When BaYRe4P4 [P4/mmm] (at 3 GPa) is calculated with MACE-MPA-0 (machine-learned potential), the mean atomic volume is 18 Å³ per atom.